Ti6RuGa2 (space group P-62m) by DFT-PBEsol => formation enthalpy -0.39 eV/atom
Pb2MgCdSn2Se6 (space group C2), -0.5% biaxial strain in the (010) plane by DFT (r2SCAN) => volume per atom 26.2 Å^3/atom
Ca2Ni2Al (space group Immm) by BEEF-vdW => DOS within ~0.2 eV of E_F 0.555 states/eV per atom
InB3N4 (space group Amm2), +1.5% biaxial (010) strain at constant perpendicular cell length by hybrid DFT (HSE06) => average nearest-neighbor distance 1.543 angstrom, shortest N nearest-neighbour distance 1.340 angstrom, longest N–neighbour distance in the first coordination sphere 1.513 angstrom
Hf4BN3 (space group Pm-3m) by DFT (r2SCAN) => DOS within ~0.2 eV of E_F 0.262 states/eV per atom, shear modulus (VRH average) 183.4 GPa, E_VRH 444.8 GPa, elastic stiffness coefficient c11 543.8 GPa, elastic stiffness coefficient c12 115.2 GPa, elastic stiffness coefficient c44 165.2 GPa
Ba2Ag2ZnO2Te2 (space group I4/mmm) by DFT-PBEsol => theoretical band gap 0.00 eV
CoAuCuBi3 (space group P-3m1), at p = 3 GPa by DFT (LDA) => theoretical band gap 0.00 eV
MgLa2HfO6 (space group R-3) by SevenNet-l3i5 (machine-learned potential) => formation enthalpy -3.35 eV/atom
FePt4AgGa2 (space group P4/mmm) by DFT-PBEsol (remark: not the ground state) => DOS within ~0.2 eV of E_F 0.673 states/eV per atom, DOS spin polarization near E_F -62.85 %, largest local magnetic moment (spin contribution) 2.992 Bohr magnetons, E_MCA (positive: easy axis, negative: easy plane) -0.556 meV per atom, K_MCA (> 0 for an easy axis) -6.114 MJ/m³, orbital magnetic moment μ_L of the most magnetic species 0.085 Bohr magnetons
Ta2NbSbO10 (space group Pm), +4.5% (010) biaxial strain by DFT-PBEsol (remark: doubtful) => hole effective mass (harmonic mean over directions) 5.984 m₀
A15 W, -1.5% strain along [110], no Poisson relaxation by DFT-PBEsol => strain energy per atom 6.074 meV per atom, uniaxial stress σ (positive in tension) -8.061 GPa
LaZrNO2 (space group Imma) by DFT-PBEsol (remark: doubtful) => electron effective mass 0.77 m₀
Xe (space group Fm-3m), at p = 4.5 GPa by r2SCAN+D3(BJ) => electron effective mass 0.44 m₀
Ti6PdSn (space group P-3) by BEEF-vdW (remark: doubtful: it includes the strain energy of another functional's geometry) => energy difference ΔE with respect to the Pm-3 ordered configuration -22.07 meV per atom
C10H4Cl2N4Se4 (space group P2_1/c) by vdW-DF2 (remark: doubtful) => hole effective mass (harmonic mean over directions) 2.217 m₀
Ca3Mg2Au2P4 (space group P-3m1) by DFT (LDA) => volume per atom 20.2 Å^3/atom